Computed values

Crystal; Symmetry; Case; Functional; Remark; Formation energy [eV]
Li4Sr3Si2N6; C2/m; neutral Cu at an interstitial site, 45-atom cell, from the pure elements; PET-OMat-S (machine-learned potential); -; 2.80
GaAl3N3P; Cm; neutral O at an interstitial site, 32-atom cell, from the pure elements; DFT (LDA); doubtful: it includes the strain energy of another functional's geometry; -1.70